Cr4Ga in I4/m by r2SCAN+rVV10 => computed VBM–CBM gap 0.00 eV
La2Ag3Zn in Cm by r2SCAN+SOC => density of states within about 0.2 eV of the Fermi energy 0.756 states/eV per atom